Computed values

[DFT-PBE] RuTiSr2O6 (space group I4/m, no. 87): volume per atom = 12.3 Å³ per atom
[DFT-PBE] ordered Ge0.5Si0.5O2 (space group P1, no. 1), P1 ordered phase, 50% dissimilar pairs: density ρ = 2.815 g cm⁻³, average nearest-neighbor distance = 1.673 Å, lattice parameter a = 5.191 Å, cell parameter along the b axis = 8.820 Å, c-axis length = 9.797 Å